am-InGaZnO4, O atom (bonded to 1 Ga and 3 Zn; 3.39 Å from the defect) at interstitial H (charge -1; as H on metal; nearest metals Zn at 1.7 Å, In at 1.9 Å, Zn at 2.7 Å, In at 2.9 Å and Ga at 3.3 Å) by LAK on r2SCAN geometries (remark: such values missed their lab check; a learned potential made the glass; usually not the lowest form at this charge; includes a lasting rearrangement of the glass) → C_Q (e²qQ/h) of ¹⁷O -2.50 MHz